compound  symmetry  theory  remark  formation energy [eV per atom]  experiment
Ba2MgCrO6  P4/mmm  PBEsol  -  -2.3  -
ScSn2  Fd-3m  RPBE  doubtful: it includes the strain energy of another functional's geometry  0.1  -
CaMnSi  P4/nmm  r²SCAN  doubtful: it includes the strain energy of another functional's geometry  -0.3  -
Ti2GeO6  C2  LDA  doubtful: it includes the strain energy of another functional's geometry  -2.7  -
GaPb  R-3m  r²SCAN  doubtful: it includes the strain energy of another functional's geometry  0.2  -
PtNi3GeSi3  Pm  MACE-MPA-0 (machine-learned potential)  -  -0.5  -
AlCo  P4/nmm  PBEsol  -  -0.2  AlCo (Pm-3m): formation enthalpy -110 kJ/mol
Sn15C  Amm2  PBE  -  0.2  -
Ba3GeS4  Pm-3m  r²SCAN  doubtful: it includes the strain energy of another functional's geometry  -1.7  -
ZrVSi4  F222  PET-OMat-S (machine-learned potential)  -  -0.4  -
Au2AgIn  Pmm2  revTPSS  doubtful: it includes the strain energy of another functional's geometry  -0.1  -
MgCuO2  P4mm  LDA  doubtful: it includes the strain energy of another functional's geometry  -1.4  -